Computed values

| Crystal | Space group | Theory | Bulk modulus [GPa] |
|---|---|---|---|
| antiperovskite Sc3InC | Pm-3m, no. 221 | PBEsol | 105 |
| ordered In0.75Ga0.25P | P-43m, no. 215 | PET-OMAD-S (machine-learned potential) | 67 |
| Hf2CP | P-3m1, no. 164 | r2SCAN | 182 |
| ordered Cd0.75Hg0.25Te | P-43m, no. 215 | PBEsol | 42 |